DFT results

aqueous-phase conversion of [Bi(H₂O)₈]³⁺ to [Bi(C₂H₅NO₂)(OH)(H₂O)₃]²⁺ by uptake of C₂H₄NO₂⁻ and loss of 4 H₂O, ligand, in any protonation state: glycinate
functional: ωB97M-V/C-PCM//B3LYP-D4 with no outer waters
remark: the same calculation in ωB97M-V/SMD missed its lab check
log10 of the stability constant at 25 °C: 26.8

displacement of one H₂O from [Cu(H₂O)₆]²⁺(aq) by NO₃⁻(aq) to form [Cu(NO₃)(H₂O)₅]⁺(aq), ligand, in any protonation state: nitrate
functional: r2SCAN-D4/SMD//B3LYP-D4 with no outer waters
remark: the same calculation in ωB97M-V/SMD missed its lab check; the method's mean absolute error on like measurements is 8.8 log units
log10 of the stability constant at 25 °C: 3.8